Simulation summary

[r2SCAN+rVV10] a free-standing (001) film of 6 cation layers cut from monoclinic (P21/c) HfO2, 2×1 cell, bare, doped with 1 Y for Hf and 1 interstitial H per 53 Å² cell, dopants in the second cation layer (remark: not checked against measurements; includes a move of the H to the surface): E_sol (bixbyite Y2O3 and H2O consumed, monoclinic HfO2 released) = -0.876 eV per Y, change in E_vac(dopant side) − E_vac(far side) due to doping = -1.03 eV
[one-shot HSE06 on r2SCAN+rVV10 orbitals and geometries] freestanding ZrO2 membrane with (001) faces and 6 cation layers, derived from the polar oIII polymorph (Pca2_1), polar axis c, 1×2 cell, with 2 × (OH⁻ added on the positive face and H⁺ added on the negative face), doped with 1 Y for Zr and 1 interstitial H per 53 Å² cell, dopants in the outermost cation layer at the polarization's positive face (remark: not checked against measurements; includes a lasting rearrangement of the host): E_sol (bixbyite Y2O3 and H2O consumed, monoclinic ZrO2 released) = -0.978 eV per Y
[LDA on r2SCAN+rVV10 geometries] a free-standing (001) film of 6 cation layers cut from antipolar orthorhombic (Pbca) Hf0.5Zr0.5O2, indexed on a 10.0 × 5.2 × 5.1 Å cell, Hf and Zr in alternate planes, bare, doped with 2 Y for Hf and 1 O vacancy per 53 Å² cell, dopants in the second cation layer (remark: not checked against measurements; includes a lasting rearrangement of the host): solution energy E_sol with respect to C-type Y2O3 and monoclinic HfO2 = -0.294 eV per Y, change in E_vac(dopant side) − E_vac(far side) due to doping = 1.02 eV
[one-shot HSE06 on r2SCAN+rVV10 orbitals and geometries] isolated (0001)-oriented La2O3 film with 6 cation layers, taken from the hexagonal P-3m1 structure, indexed on a 3.9 × 3.9 × 6.1 Å cell, 2×2 cell, bare, doped with 1 Y for La per 53 Å² cell, dopants in the outermost cation layer (remark: not checked against measurements): solution energy (taking up bixbyite Y2O3 and giving off hexagonal La2O3) = 0.738 eV per Y
[LDA on r2SCAN+rVV10 geometries] substrate-free film of 7 cation layers cut parallel to (0001) from a wurtzite-type GaN crystal (P63mc), 2×2 cell, with 3 × (OH⁻ added on the positive face and H⁺ added on the negative face), doped with 1 Y for Ga per 35 Å² cell, dopants in the outermost cation layer at the polarization's positive face (remark: not checked against measurements): solution energy (taking up rock-salt YN and giving off wurtzite GaN) = -1.490 eV per Y
[r2SCAN+rVV10] substrate-free film of 7 cation layers cut parallel to (0001) from a wurtzite-type AlN crystal (P63mc), 2×2 cell, with 3 × (OH⁻ added on the positive face and H⁺ added on the negative face), doped with 1 Y for Al per 33 Å² cell, dopants in the middle layers (remark: not checked against measurements): solution energy (taking up rock-salt YN and giving off wurtzite AlN) = 2.687 eV per Y